Calculated properties

Within r²SCAN, KNaIn2O4 (space group R-3m) is found to have a theoretical bandgap energy of 2.80 eV.